Task: estimate the r2SCAN+U shifted to the HSE06 gap result for NaMnAlF6 (space group P-31c).
Answer: zero-frequency electronic refractive index 1.41, high-frequency dielectric constant 1.99, refractive index n (λ = 589 nm) 1.42, double refraction at long wavelengths 0.010, birefringence (λ = 589 nm) 0.011 and Abbe number Vd 100

Q: What does r2SCAN+rVV10 give for La₄AsS₃ (space group I4/mmm, no. 139)?
A: The unscreened plasma energy of the conduction electrons is 4.95 eV, the smallest principal value of unscreened ħω_p is 4.81 eV, the ħω of the lowest plasmon is 1.88 eV, the width of the transparency window above the plasmon is 0.00 eV, the solar absorptance αs (opaque) is 48 % and the fraction of daylight transmitted by a 10-nm-thick film is 76 %.

Q: What does r2SCAN give for LuCoSn (space group Pnma, no. 62)?
A: The bulk modulus K is 81 GPa.

Task: estimate the r2SCAN+rVV10 result for Ce₅Sb₃ (space group P6₃/mcm, no. 193).
Answer: ΔEf -1.04 eV/atom

Task: estimate the r2SCAN result for Zr₃Nb₂Ir₃ (space group P6₃/mcm, no. 193).
Answer: absolute value of the nuclear quadrupole coupling constant of niobium 49.7 MHz and highest pure quadrupole resonance frequency of niobium 8.29 MHz

Q: What does r2SCAN+rVV10 give for NdTmH₂Br₄ (space group P-6m2, no. 187)?
A: The ΔEf is -1.74 eV/atom.

Q: What does r2SCAN give for Rb₂AcReN₄ (space group Pmn2₁, no. 31)?
A: The first-neighbor distance r(Re–N) is 1.80 Å, the first-neighbor distance r(Ac–N) is 2.38 Å and the first-neighbor distance r(Rb–N) is 2.67 Å.

Q: What does r2SCAN give for BaLuCuSe₂S (space group Cmcm, no. 63)?
A: The first-neighbor distance r(Cu–S) is 2.38 Å, the first-neighbor distance r(Cu–Se) is 2.45 Å, the first-neighbor distance r(Lu–S) is 2.69 Å and the first-neighbor distance r(Ba–S) is 3.18 Å.

Q: What does r2SCAN+rVV10 give for C₁₉H₁₆ClRh (space group C2, no. 5)?
A: The EFG Vzz (Rh) is 2.76 ×10²¹ V/m², the electric field gradient asymmetry η at the rhodium nucleus is 0.46, the EFG Vzz (Cl) is -11.9 ×10²¹ V/m², the electric field gradient asymmetry η at the chlorine nucleus is 0.26, the absolute value of the nuclear quadrupole coupling constant of chlorine is 23.4 MHz and the highest pure quadrupole resonance frequency of chlorine is 11.9 MHz.

Task: estimate the r2SCAN+rVV10 result for Cs₂RbAu₃Bi₂ (space group R-3m, no. 166).
Answer: 6s orbital population per Bi atom (occupied states) 1.8, normalized first moment of the occupied Bi 6s projected density of states about the VBM -10.38 eV, 6p orbital population per Bi atom (occupied states) 4.1 and normalized first moment of the occupied Bi 6p projected density of states about the VBM -1.59 eV

Q: What does r2SCAN give for Ca₅Pd₆Ag (space group Immm, no. 71)?
A: The real part of the dielectric function at 633 nm is -7.3 and the imaginary relative permittivity (2nk) at 633 nm is 9.0.

Task: estimate the r2SCAN result for Zr(AsO₄)F (space group C2/m, no. 12).
Answer: mean Bader effective charge QB of Zr 2.82 e, mean Bader effective charge QB of As 2.92 e, mean Bader effective charge QB of O -1.25 e and mean Bader effective charge QB of F -0.75 e

Task: estimate the r2SCAN+rVV10 result for Cs₃Lu₂Cl₉ (space group R-3c, no. 167).
Answer: average atomic basin volume of cesium from Bader analysis 37.0 Å3, average atomic basin volume of lutetium from Bader analysis 13.3 Å3 and average atomic basin volume of chlorine from Bader analysis 32.0 Å3

Q: What does r2SCAN give for Cs₂LiMn(CN)₆ (space group Fm-3m, no. 225)?
A: The average atomic basin volume of cesium from Bader analysis is 41.4 Å3, the average atomic basin volume of lithium from Bader analysis is 3.1 Å3, the average atomic basin volume of manganese from Bader analysis is 7.8 Å3, the average atomic basin volume of carbon from Bader analysis is 11.5 Å3 and the average atomic basin volume of nitrogen from Bader analysis is 22.1 Å3.

Q: What does r2SCAN give for MgZr₆Zn (space group Pm-3, no. 200)?
A: The EFG Vzz (Mg) is 0.00 ×10²¹ V/m², the EFG Vzz (Zr) is 12.7 ×10²¹ V/m², the electric field gradient asymmetry η at the zirconium nucleus is 0.01, the absolute value of the nuclear quadrupole coupling constant of zirconium is 53.9 MHz, the highest pure quadrupole resonance frequency of zirconium is 16.2 MHz and the EFG Vzz (Zn) is 0.00 ×10²¹ V/m².

Task: estimate the r2SCAN result for Mo2FeB2 (space group Immm).
Answer: ΔEf -0.41 eV/atom

Q: What does r2SCAN shifted to the HSE06 gap give for CaCuP2O7 (space group P21/c)?
A: The zero-frequency electronic refractive index is 1.65, the high-frequency dielectric constant is 2.73, the refractive index n (λ = 589 nm) is 1.67, the double refraction at long wavelengths is 0.044, the birefringence (λ = 589 nm) is 0.051 and the Abbe number Vd is 58.

Q: What does r2SCAN give for RhPd₁₄Ga (space group Amm2, no. 38)?
A: The 4d orbital population per Rh atom (occupied states) is 8.2, the centroid of the occupied Rh 4d PDOS (EF = 0) is -2.43 eV, the 4d orbital population per Pd atom (occupied states) is 9.3, the centroid of the occupied Pd 4d PDOS (EF = 0) is -2.63 eV, the 4s orbital population per Ga atom (occupied states) is 1.1 and the centroid of the occupied Ga 4s PDOS (EF = 0) is -7.07 eV.

Q: What does r2SCAN give for SrPt5Au7 (space group Imm2)?
A: The perceptual lightness L* is 79, the color coordinate a* is 1, the CIE b* is 5 and the chroma (C*ab) is 5.

Q: What does r2SCAN give for Y₂OS₂ (space group P2₁/c, no. 14)?
A: The B/G is 2.07, the longitudinal wave speed cL is 5.98 km s⁻¹, the shear-wave speed cs is 3.24 km s⁻¹, the vm is 3.61 km s⁻¹, the Debye temperature is 401 K and the minimum lattice thermal conductivity is 0.96 W/m·K.

Task: estimate the r2SCAN result for Ba₂CuF₆ (space group I4/mmm, no. 139).
Answer: splitting between the top valence band and the next same-spin band 0.83 eV

Task: estimate the r2SCAN+rVV10 shifted to the HSE06 gap result for Ba₂HI₂Cl (space group P-4m2, no. 115).
Answer: direct-transition absorption onset at α = 1 × 10⁴ cm⁻¹ 4.06 eV, computed offset of the absorption onset above the band gap 0.12 eV, direct-transition absorption onset at α = 10 × 10⁴ cm⁻¹ 4.88 eV, 589 nm absorption coefficient due to k-conserving transitions 0.00 per μm and ideal solar cell efficiency η (thickness L = 0.5 μm, direct absorption) 0.0 %

Q: What does r2SCAN give for LaIrGe2 (space group Cmcm)?
A: The ρλ along the worst axis is 50.9 ×10⁻¹⁶ Ω m².

Task: estimate the r2SCAN with spin–orbit coupling result for NaZn₂InTe₄ (space group I-42m, no. 121).
Answer: SOC-corrected r2SCAN band gap 1.25 eV

Task: estimate the HSE06 result for BiPdSbO6 (space group P-31c).
Answer: computed bandgap energy 2.23 eV

Task: estimate the r2SCAN result for La8Mg2Zn (space group C2/m).
Answer: elastic stiffness constant C46 9.5 GPa

Q: What does r2SCAN+U give for Tl₂PbNiF₆ (space group Pmmn, no. 59)?
A: The total magnetic moment per atom is 0.00 μB/atom.

Q: What does r2SCAN give for Ba2NdIrO6 (space group Fm-3m)?
A: The elastic stiffness constant C11 is 298 GPa, the elastic stiffness constant C12 is 69.2 GPa and the elastic stiffness constant C44 is 40.3 GPa.

Task: estimate the r2SCAN result for TiRhPtZn (space group I-4m2, no. 119).
Answer: computed bandgap energy 0.00 eV

Task: estimate the r2SCAN+U+rVV10 result for C₁₄H₂₈CoNa₂O₂₀ (space group P-1, no. 2).
Answer: electron effective mass at 14° from the b axis 20 m_e and electron effective mass me* at 26° from a 43 m_e

Q: What does r2SCAN+rVV10 give for KCrAs₂OSe₆ (space group C2, no. 5)?
A: The 3p orbital population per K atom (occupied states) is 6.0, the normalized first moment of the occupied K 3p projected density of states about the VBM is -13.51 eV, the 3d orbital population per Cr atom (occupied states) is 4.6, the normalized first moment of the occupied Cr 3d projected density of states about the VBM is -1.74 eV, the 4s orbital population per As atom (occupied states) is 1.3 and the normalized first moment of the occupied As 4s projected density of states about the VBM is -12.11 eV.

Q: What does r2SCAN give for LiSrGe₂ (space group Pnma, no. 62)?
A: The fraction of daylight transmitted by a 10-nm-thick film is 40 %, the spectral width of the indefinite-permittivity range is 0.75 eV and the average imaginary part of the interband relative permittivity (800–2500 nm) is 5.2.